SnGe2C [R3m, no. 160] / HSEsol / computed bandgap energy 0.00 eV
RbAgTe [P-6m2, no. 187] / PET-MAD-S 1.6 (machine-learned potential) / ΔEf -0.78 eV atom⁻¹
Li4AgCl5 [R3m, no. 160], -2% uniaxial strain parallel to [1-100] / DFT (PBEsol) (remark: without LO-TO splitting) / top zone-centre optical mode 421 cm^-1
Co2NiZnN [P4/mmm] / DFT (PBEsol) / bulk modulus K 225 GPa
rutile stannic oxide [P4_2/mnm, no. 136], +4.5% shear, axes [100] and [001] / DD-r²SCANH / computed bandgap energy 3.68 eV; vs lab value: unstrained SnO2 (P42/mnm): band gap = 3.47 eV (298 K)
CsRb3K2As2 [P3m1], at 2 GPa / DFT (PBEsol) (remark: doubtful: the gap is so narrow that the bands may be crossed or inverted) / computed minimum direct band gap 0.373 eV
Pr2AlNiO6 [R-3, no. 148] / r2SCAN meta-GGA (remark: doubtful: the cell and its end members may not have kept one structure) / alloy formation enthalpy from the R-3c parent compounds PrNiO3 and PrAlO3 28.99 meV atom⁻¹
CaZrGa [P4/nmm, no. 129] / DFT (PBEsol) / average volume per atom 24.7 Å³ per atom
CuZn2Ga [P63/mmc] / PET-OMat-S (machine-learned potential) / bulk modulus K 78 GPa
Ba2Y2O5 [C2/m, no. 12], -4.5% uniaxial strain parallel to [100] / r2SCAN meta-GGA / lowest zone-center optical phonon frequency (negative if imaginary) 86.67 cm^-1 / orientationally averaged electronic relative permittivity εr,∞ 3.952 / static refractive index n(0) averaged over directions 1.988
Al2BAs3 [P3m1, no. 156], ε_biax = +3% in the (0001) plane, all other strains zero / r2SCAN meta-GGA / elastic strain energy 20.72 meV atom⁻¹ / direction-averaged in-plane stress σip (positive for tension) 5.225 GPa
B7P3As2Sb2 [R3m, no. 160] / r2SCAN meta-GGA / lowest zone-center optical phonon frequency (negative if imaginary) 69.33 cm^-1 / orientation-averaged phonon thermal conductivity at room temperature 149.7 W/m-K / phonon thermal conductivity κph in the plane normal to c at room temperature 197.8 W/m-K / c-axis phonon thermal conductivity κph at room temperature 53.42 W/m-K / mean κ_lat of the monoisotopic crystal at room temperature 172.8 W/m-K
CaCoAgGe2 [F222] / r2SCAN meta-GGA / net magnetization 0.35 μB per atom
AlGa3Te4 [Pm-3m, no. 221] / r2SCAN meta-GGA / DOS within ~0.4 eV of EF 0.368 states/eV per atom / highest Γ-point phonon frequency of the simulation cell 137.6 cm^-1
1T-tantalum(IV) selenide, +0.8% uniaxial strain parallel to [11-20] / HSE06+D3(BJ) / lowest zone-center optical phonon frequency (negative if imaginary) 163.3 cm^-1
RbSnAs [R3m, no. 160] / PBEsol+D3(BJ) / hole eff. mass (directional harmonic avg.) 0.211 m_e
Sc4Fe3RuIn4 [Imm2, no. 44] / DFT (PBEsol) (remark: doubtful: the run may have ended in a false, metastable or unconverged electronic or spin state) / DOS within ~0.4 eV of EF 0.778 states/eV per atom / spin polarisation near the Fermi level -36.52 % / largest atomic spin magnetic moment 1.620 Bohr magnetons / alloy formation enthalpy from the I4mm parent compounds ScRuIn and ScFeIn 9.298 meV atom⁻¹
AlAgCu4 [F-43m] / HSE06 hybrid DFT / average volume per atom 13.7 Å³ per atom
HfPt4Se9Te [P3m1, no. 156], biaxially strained by +1.6% in the (0001) plane / GFN1-xTB (tight binding) (remark: doubtful: it relaxed to a cell whose proportions differ from the given one's by over 8%) / computed bandgap energy 0.00 eV
LaSc2Cu [P4mm, no. 99] / r2SCAN meta-GGA / average volume per atom 24.3 Å³ per atom
BaAu5 [F-43m] / HSE12s / DOS within ~0.2 eV of EF 0.427 states/eV per atom
WNbMoAl [P4mm, no. 99] / DFT (PBEsol) / lowest zone-center optical phonon frequency (negative if imaginary) 127.0 cm^-1 / phonon resistivity ρph perpendicular to c at room temperature 64.59 μΩ·cm / c-axis ρe-ph at room temperature 66.00 μΩ·cm / λe-ph 1.172 / average distance an electron travels between collisions at room temperature 1.710 nm
Ta2Al [Cmcm, no. 63] / r2SCAN meta-GGA / DOS within ~0.2 eV of EF 0.593 states/eV per atom / direction-averaged Drude plasma frequency 4.066 eV / direction-averaged resistivity scaling figure of merit (ρ0λ) 13.82 10⁻¹⁶ Ω m²
Li2CdGeBr6 [R3, no. 146], keeping the Li2CdSnBr6 lattice / DFT (PBEsol) (remark: without LO-TO splitting) / top zone-centre optical mode 226 cm^-1